- Cd1 Ge1 N1 Sr2 in P21/m, no. 11, ε_biax = -3% in the (001) plane: PBEsol calculated energy band gap 0.00 eV